r2SCAN molecular dynamics run on β-Si3N4(0001) with 6.0 F and 6.0 NH per nm², recoil ejection of SiF from the surface, outward momentum normal to the surface imparted to the entire SiF moiety, attached via 3 Si–N bonds with its Si lying 1.28 Å beneath the topmost atom, 1.50 nm² simulation cell, 0 K (remark: not checked against measurements) finished: estimated kinetic energy of outward center-of-mass motion of escaped SiF(NH) for a recoil of 21.86 eV = 0.67 eV, estimated kinetic energy of outward center-of-mass motion of escaped SiF for a recoil of 23.5 eV = 3.33 eV